Computed values

| Compound | Symmetry | Case | Method | Remark | Result |
|---|---|---|---|---|---|
| oxidative addition reaction RhCl(PF₃)₂ + CH₃CH₂I → Rh(C₂H₅)ClI(PF₃)₂ in the gas phase | - | - | ωB97X-D3(BJ) | - | activation entropy at 298 K and 1 bar relative to the separated reactants on the singlet surface -190.7 J/(mol K); ZPE correction to the singlet barrier height measured from the isolated reactants -0.7 kJ mol⁻¹ |
| amorphous In-Zn oxide (In:Zn = 2:1) | - | O atom (bonded to 4 In; 3.28 Å from the defect) at an O vacancy holding one H (charge +1; as H on metal; the missing O was bonded to 2 In and 2 Zn; nearest metals In at 2.1 Å, Zn at 2.2 Å, Zn at 2.6 Å, In at 2.6 Å and Zn at 3.3 Å) | r²SCAN | such values missed their lab check; a learned potential made the glass | ¹⁷O quadrupole coupling C_Q (eQV_zz/h) -2.29 MHz; EFG asymmetry parameter η 0.60 |
| gaseous GaH2(NMe2) | - | name: (dimethylamido)dihydridogallium | ωB97M-V//ωB97X-D3(BJ) | not checked against measurements; the ion is at best metastable | EA (adiabatic) -0.05 eV; VDE (anion) 0.71 eV |
| amorphous Si₃N₄, surface groups: 4.3 NH₂/nm² + 4.3 NH/nm² | - | H2O adsorbed on a full inhibitor layer of acetic acid (bound by AcOH + NH2* → C2H3O2* + NH3; 4.3 per nm²), 1.16 nm² supercell | r2SCAN+rVV10 | one patch of a glass that a learned potential made; the slab has a lower form | d(H_ads–O_surf), shortest 1.79 Å; d(O_ads–H_surf), shortest 2.08 Å; d(H_ads–N_surf), shortest 2.18 Å; Bader charge of the adsorbate -0.01 e |
| lithium- and indium-codoped wurtzite ZnO, with 16.7% and 16.7% of cation sites occupied, respectively | - | zero stress, one Zn₃₂Li₈In₈O₄₈ special quasirandom structure (SQS), single-domain | r²SCAN | not checked against measurements | stiffness matrix element C11 163 GPa; stiffness matrix element C12 98 GPa; stiffness matrix element C13 87 GPa; stiffness matrix element C33 123 GPa; stiffness matrix element C44 36 GPa |
| gas-phase reaction Te(SiMe3)2 + NH3 → Te(SiMe3)(NH2) + SiHMe3 | - | - | ωB97M(2)//PBE0-D3(BJ) | not checked against measurements | heat of reaction at 298 K (ΔH, negative if exothermic) 135.0 kJ mol⁻¹ |
| Pt₂B | P6₃/mmc | geometry optimized at the r²SCAN level | r²SCAN | the lattice has imaginary phonons at 295 K in one or more functionals | ρ₀λ product along a (constant mean free path approximation) 8.18 ×10⁻¹⁶ Ω m²; (ρ₀λ)_c, constant mean free path 9.94 ×10⁻¹⁶ Ω m²; ρλ product (constant mean free path, from the direction-averaged conductivity) 8.70 ×10⁻¹⁶ Ω m² |
| interstitial N in the Σ5 (210)[001] symmetric tilt GB of CaF2-structured NiSi₂ | - | areal solute density 1/1.30 nm⁻² | PBEsol | not checked against measurements; the cut leaves faces that lie above the crystal's plain ones | change in Griffith work of interfacial separation per solute atom (Rice-Wang, negative if embrittling), solute kept at the site where cleavage finds it 0.05 eV |
| first transition state in the aqueous cleavage of the Si-C bond of SiF3-CH3 (a cluster model of a low-k organosilicate) by OH⁻ | - | 3 further explicit waters, etchant at 1 mol/L, associative path; at this point: Si-O forms and H transfer | ωB97M-V/SMD//B3LYP-D4 | - | Wiberg bond index of the Si–C bond to the leaving group 0.85; net atomic charge of the silicon centre from intrinsic atomic orbitals 2.01 e; leaving-carbon IAO charge -0.96 e; bond order (Wiberg) of the nascent Si–O bond 0.06 |
| aqueous-phase acidic hydrolysis of the silicon–nitrogen bond by H₃O⁺ in silicon nitride modeled as the Si(NH₂)₂F-NHSiH₃ cluster | - | 1 further explicit water, etchant at 1 mol/L, associative path | ωB97M-V/SMD//B3LYP-D4 | this method missed its lab check; probably overstates the barrier, as another protonated group would leave first; with so few waters the separated reactants lie too high, so the etchant seems too reactive; ωB97M-V's Si-N barriers are far below those from measured etch rates | maximum Gibbs energy rise from the reactants or any minimum to a later transition state at 25 °C 74.7 kJ mol⁻¹; log10 k (Eyring, per bond, k in s⁻¹, 25 °C, 1 M etchant) -0.3 |
| 3-atom Zn cluster on the bare m-HfO₂(1̄11) surface | - | unreacted with the surface | r2SCAN+rVV10 | this method missed its lab check | energy of the heaped or upright form less the flat-lying form 0.70 eV |
| Si(111) surface whose outermost atoms are each bonded to one terminal H | - | ordered monolayer of the alkyne C14H26 (Si-H* + R-C≡CH → Si-CH=CHR*, R = dodecyl) | BEEF-vdW on rev-vdW-DF2 geometries | this kind of calculation missed its lab check | most stable coverage by energy per molecule (among 3.13, 3.91 and 5.21) 3.91 molecules/nm² |
| non-crystalline In–Ga–Zn oxide with [In]:[Ga]:[Zn] = 4:2:3 | - | In atom (with a share of the trapped electrons; neighbours O at 2.11, 2.12, 2.17 and 2.20 Å; nearest metal Zn at 2.60 Å; 2.17 Å from the defect) at an O vacancy holding one H (charge -1; as H on metal; the missing O was bonded to 1 In, 1 Ga and 2 Zn; nearest metals Zn at 1.6 Å, In at 2.0 Å, In at 2.2 Å, Zn at 2.3 Å and Ga at 3.0 Å) | r²SCAN | such values missed their lab check, which had only other elements; a learned potential made the glass; it may ionize in a larger cell; metals trap two of the electrons, and in HSE06 such forms are almost never as stable as charge +1 | ¹¹⁵In nuclear quadrupole coupling constant (C_Q) -187 MHz; EFG asymmetry parameter η 0.26 |
| gas-phase reaction Hf(OtBu)4 → Hf(OH)(OtBu)3 + Me2C=CH2 | - | - | transition-state theory on ωB97M(2)//PBE0-D3(BJ) | not checked against measurements | log10 of the high-pressure-limit rate constant in s⁻¹ at 200 °C -15.9; log10 of the high-pressure-limit rate constant in s⁻¹ at 300 °C -10.9; log10 of the high-pressure-limit rate constant in s⁻¹ at 400 °C -7.4 |
| non-crystalline In–Ga–Zn oxide with [In]:[Ga]:[Zn] = 3:2:1 | - | Zn atom (bonded to 4 O; 3.84 Å from the defect) at an O vacancy holding one H (charge -1; as H on metal; the missing O was bonded to 2 In and 2 Ga; nearest metals Ga at 2.0 Å, In at 2.1 Å, In at 2.2 Å, Ga at 2.2 Å and In at 3.5 Å) | HSE06 on r2SCAN geometries | such values missed their lab check; a learned potential made the glass; metals trap two of the electrons, and in HSE06 such forms are almost never as stable as charge +1 | ⁶⁷Zn quadrupole coupling constant (C_Q) 23.3 MHz |
| amorphous indium zinc oxide with an atomic In:Zn ratio of 1:5 | - | Zn atom (neighbours O at 1.89, 2.00, 2.01 and 2.02 Å; nearest metal Zn at 2.82 Å; 2.85 Å from the defect) at interstitial H (charge 0; as H on metal; nearest metals Zn at 1.7 Å, Zn at 1.7 Å, Zn at 2.5 Å, Zn at 2.9 Å and Zn at 3.0 Å) | HSE06 on r2SCAN geometries | a learned potential made the glass; the structure isn't a minimum in HSE06; the isotropic part lacks core polarization; this form is never the stable one in HSE06 | A_iso(⁶⁷Zn) -7.3 MHz; principal ⁶⁷Zn hyperfine coupling constant of smallest magnitude -7.0 MHz; intermediate-magnitude principal value of the ⁶⁷Zn hyperfine tensor -7.3 MHz; principal ⁶⁷Zn hyperfine coupling constant of largest magnitude -7.7 MHz |
| iPr-dad adsorbed on Co/Si-terminated CoSi2(110) | - | iPr-dad: 1,4-diisopropyl-1,4-diazabutadiene | optB88-vdW//rev-vdW-DF2 | the same calculation in rev-vdW-DF2 missed its lab check | E_ads (negative if bound) -2.74 eV; ΔE_form with CH₄, NH₃ and H₂ gases as the energy reference 5.44 eV |
| free pair of neutral antimony and cesium atoms | - | lowest potential curve found, separated-atom asymptote set to zero | scalar-relativistic LDA | not checked against measurements | interaction energy ΔE_int at 2.4 Å 0.569 eV; interaction energy ΔE_int at 2.6 Å -0.277 eV; interaction energy ΔE_int at 2.8 Å -0.912 eV; interaction energy ΔE_int at 3 Å -1.279 eV |
| tetragonal (P42/nmc) Hf0.5Zr0.5O2 with Er on 6.25% of the cation sites and compensating vacancies on 1.56% of the O sites | - | clamped to the polar phase's (001) plane at 0% biaxial strain, in its own lowest orientation, one quasi-random Hf15Zr15Er2O63 cell | r2SCAN+rVV10 | the tetragonal cell is distorted, and is tetragonal only on average | average effective coordination number of Er 7.4; average bond distance of Er to its bonded neighbors 2.309 Å; average effective coordination number of Hf 6.4; average bond distance of Hf to its bonded neighbors 2.124 Å; average effective coordination number of Zr 6.6; average bond distance of Zr to its bonded neighbors 2.150 Å |
| clean (100) surface of TiN | - | pinacolborane adsorbed, 1.16 nm² supercell | r2SCAN+rVV10 | - | d(B_ads–N_surf), shortest 1.54 Å; d(O_ads–Ti_surf), shortest 2.16 Å; maximum fractional increase in the molecule's B-O bond length upon adsorption 10 %; Bader charge of the adsorbate -0.05 e |
| La3Pd4 | R-3 | r2SCAN structure | r2SCAN + spin-orbit coupling | - | vF (Fermi-surface average) 3.23 ×10⁵ m/s |
| rutile SnO2 | P42/mnm | Fe on Sn's site, charge -1, spin 5/2, about D2h symmetry, nucleus: O with 2 Sn at 2.03 to 2.04 Å and 1 Fe at 2.04 Å, 2.04 Å from the atom with the most spin, mean of 4 alike | HSE06 | - | ¹⁷O isotropic hyperfine coupling constant -12.0 MHz; ¹⁷O axial hyperfine parameter b with A∥ = a + 2b -2.37 MHz; quadrupolar coupling constant χ of oxygen-17 5.81 MHz; EFG asymmetry parameter η 0.53; integrated spin magnetization in the atom's Voronoi volume 0.099 electrons; s-orbital spin population in the atom's PAW sphere 0.007 electrons |
| ferroelectric LN | R3c | substitutional zinc on the niobium site (ZnNb) | HSE06 | a charge may not be stable; the carriers may be the host's own; a further charge may be stable | most positive stable charge state 3 e |
| hydrogenated a-SiCN containing 39 atom % H (Si₃₆N₂₂C₂₈H₅₄ supercell) | - | reaction Si-C + HF → Si-F + H-C of one molecule with one Si-C bond, at one 1.89 Å bond picked for a low product, with the attacked Si bonded to 1 H, 1 N and 2 C, and the leaving C to 1 H and 3 Si at angles of 90°, 110° and 146° to the bond, with the molecule beside it, before it reacts | r2SCAN+rVV10 | the glass is a bond-switching model | distance between the attacked Si and the leaving C 1.92 Å; Si–F_mol distance at the attacked Si 3.28 Å; distance of the transferred hydrogen atom from the molecule's fluorine atom 0.96 Å; C(leaving)–H(transferred) distance 1.92 Å |